Crystal; Symmetry; Case; Theory; Theoretical bandgap energy [eV]
Sc3Ru2Ir (10-10) surface; P-3m1, no. 164; 11.7 Å film; HSE06; 0.00
Ca2Sn2AsP; -; (110)-oriented film, about 12 Å thick, with Y for the outermost Ca; HISS+SOC; 0.00
HfIr8; I4/mmm; -; HSE06; 0.00
RbO2F2 (100) surface; C2/m, no. 12; 6.7 Å film; HSE06; 0.00